DFT results

With r2SCAN, we obtain for the point defect Re_Si in HP3-SiS2 (1-in-8 replacement) a calculated widest gap near the Fermi level of 1.077 eV and a calculated gap between filled and empty levels of 0.804 eV.
With SCAN+rVV10, we obtain for Ga2InP2Sb [Cm, no. 8] (remark: doubtful: it includes the strain energy of another functional's geometry) a formation energy of -0.27 eV/atom.
Calculations on the neutral point defect V_C (site 2 of 4) in ordered Si3.5Ge1.5C2 [P1, no. 1] (28-atom supercell) with r2SCAN yield a density of states within about 0.4 eV of the Fermi level of 0.117 states/eV per atom.
Calculations on the point defect Ca_Sr in PtSr2NSb [P4/mmm, no. 123] (1-in-12 replacement) with r2SCAN+SOC yield a substitution energy of 0.16 eV.
Calculations on the (010) surface of CuNi3Sn2Sb [Cm] (9.9 Å film) with r2SCAN yield a surface energy of 1.33 J/m2.
Calculations on Al4Cu2Ti3 [C2/m, no. 12] with HSE06 yield a calculated band gap of 0.00 eV.
Calculations on the neutral point defect Cu_Zn in GaZnCu2Te4 [I-42m, no. 121] (32-atom supercell) with PBEsol yield a density of states within about 0.4 eV of the Fermi level of 0.450 states/eV per atom.
Calculations on NiPdLa4 (101) [P4/mcc, no. 124] (4.7 Å slab) with WC (remark: doubtful: it includes the strain energy of another functional's geometry) yield a surface energy of 1.02 J/m2.